{"formula": "wurtzite GaN", "sg": "P63mc", "case": "Mn on Ga's site next to interstitial Li, charge +1, spin 2, about C1 symmetry, nucleus: Ga with 4 N at 1.88 to 2.00 Å and 1 Li at 2.33 Å, 3.39 Å from the atom with the most spin", "xc": "HSE", "remark": "the isotropic part lacks core polarization", "principal ⁶⁹Ga hyperfine value (smallest in size) [MHz]": 20.2, "principal ⁶⁹Ga hyperfine value (middle in size) [MHz]": 20.5, "principal ⁶⁹Ga hyperfine value (largest in size) [MHz]": 24.8}